DFT results

Q: What does Stillinger-Weber (force field) give for trigonal Zn6S5Te (P3m1)?
A: The cell volume per atom is 21.5 Å3/atom.

Q: What does PBEsol give for orthorhombic Sb3Fe2AlO9 (Cmmm)?
A: The cell volume per atom is 10.7 Å3/atom.

Task: estimate the r²SCAN+rVV10 result for cubic NiZrF6 (nickel zirconium fluoride) (Fm-3m).
Answer: total magnetic moment per atom 0.25 μB/atom

Q: What does PBEsol give for SrScB4C4 (P4/m) (-1% uniaxial strain along [110])?
A: The cell volume per atom is 10.2 Å3/atom.

Task: estimate the r²SCAN+D3(BJ) result for rhombohedral InGaAl2O6 (indium gallium aluminum oxide) (R3) (+2% uniaxial strain along [0001]).
Answer: elastic strain energy 3.739 meV atom⁻¹ and uniaxial normal stress (compression negative) 6.205 GPa

Q: What does MACE-MPA-0 (machine-learned potential) give for Y3TiO6 (P-62m) (+1% biaxial strain in the (0001) plane)?
A: The elastic strain energy is 1.321 meV atom⁻¹ and the mean biaxial stress (tension positive) is 1.194 GPa.

Task: estimate the PET-MAD-S 1.6 (machine-learned potential) result for monoclinic ordered Si1.5Ge1.5N4 (C2).
Answer: cell volume per atom 10.3 Å3/atom

As measured, Ti3Si0.5Al0.5C2 (alloy, P63/mmc) has a density of 4.35 g/cm³ (polycrystal, 298 K).
Task: estimate the PBEsol result for Ti6AlSiC4 (P-6m2).
Answer: length of lattice vector a 3.049 angstrom, c 18.02 angstrom, crystallographic density D_x 4.468 g/cm³, average nearest-neighbor distance ⟨d_NN⟩ 2.202 angstrom, minimum first-shell distance around Al 2.869 angstrom and longest center-to-vertex distance in the Al coordination polyhedron 3.049 angstrom

Q: What does HSE06@PBE give for HgMg3S2Se2 (P3m1) (-3% biaxial strain in the (11-20) plane, other dimensions held)?
A: The calculated direct gap E_g,dir is 2.208 eV.

Task: estimate the PBEsol result for cubic NaAgO (sodium silver oxide) (F-43m).
Answer: ΔE relative to I4/mmm 312.1 meV atom⁻¹

Task: estimate the PBE result for Nb3TiO8 (C2/m) (-3% biaxial strain in the (001) plane).
Answer: cell volume per atom 11.4 Å3/atom

Task: estimate the LDA result for hexagonal WTiSe2Te2 (P-6m2) (remark: doubtful: it includes the strain energy of another functional's geometry).
Answer: ΔE_f -0.53 eV/atom

Experimentally, unstrained ZnSe (wurtzite, P63mc) has a band gap of 2.8 eV (0 K, direct).
Q: What does HSE06@PBE give for wurtzite ZnSe (P63mc) (+1.5% biaxial strain in the (0001) plane)?
A: The calculated energy band gap is 2.32 eV.

Task: estimate the rev-vdW-DF2 result for 1T-hafnium diselenide (-1.5% biaxial strain in the (0001) plane).
Answer: elastic strain energy 5.187 meV atom⁻¹ and mean biaxial stress (tension positive) -2.251 GPa

Q: What does PBE give for SnSiS4 (P2) (remark: doubtful)?
A: The hole effective mass (harmonic mean over directions) is 1.464 mₑ.

Task: estimate the PBEsol result for LaAl4 (I4/mmm) (remark: without LO-TO splitting).
Answer: highest phonon wavenumber at q = 0 (without LO–TO splitting) 380 cm^-1